Calculations on a Mg–C defect pair (Mg(Si)–C(Si)) in beta-silicon nitride (q = -1, point group C1) with PBEsol at r²SCAN's lattice (remark: further local modes may be missing) yield a d_min(C–N) at the defect of 1.321 Å.